DFT results

ωB97X-D3(BJ) run on pre-reaction complex of the gas-phase ligand exchange TiH3Br + BH3 → TiH4 + BH2Br, singlet finished: Ti-Br bond length (bond that breaks during the reaction) = 2.33 Å, Mayer bond order (MBO) of the Ti–Br bond cleaved during the reaction = 1.14, B-H bond length (bond that breaks during the reaction) = 1.27 Å, Mayer bond order (MBO) of the B–H bond cleaved during the reaction = 0.67, Ti-H internuclear distance for the bond formed in going from reactants to products = 1.91 Å, Ti–H Mayer BO (bond made in the reaction) = 0.30
harmonic transition-state theory on r2SCAN+rVV10//rev-vdW-DF2 run on the reaction SiCl2CH3* → CH3* + SiCl2* on Mo/Si-terminated tetragonal MoSi2(110) (remark: the same calculation in rev-vdW-DF2 missed its lab check on barriers) finished: log10 of the rate constant of the forward reaction in s⁻¹ at 200 °C = -0.8, log10 of the rate constant of the forward reaction in s⁻¹ at 300 °C = 1.6, log10 of the rate constant of the forward reaction in s⁻¹ at 400 °C = 3.3, log10 of the reverse rate coefficient in s⁻¹ per surface site at 300 °C, for unit coverages of the reacting species = 6.2
r2SCAN+rVV10 run on InSb, substitutional iridium impurity at the indium site (remark: the spin is unsure) finished: number of unpaired electrons (q = +1) = 1, number of unpaired electrons (q = 0) = 0.0, local magnetic moment on the Ir atom in charge state +1, within its PAW sphere = 0.33 μ_B
HSE06 on r2SCAN+rVV10 geometries run on antipolar Pbca ZrO2 (100) slab in vacuum (6 cation layers), indexed on a 10.1 × 5.3 × 5.1 Å cell, at +1.5% biaxial strain, bare (remark: not checked against measurements; it may have no barrier to the lower form; only metastable) finished: surface energy (mean of both faces, relative to the equally strained crystal) = 1.65 J/m^2, energy relative to the unstrained bulk monoclinic (P21/c) phase = 554.2 meV per cation, magnitude of the vacuum-level offset between the two faces = 0.00 eV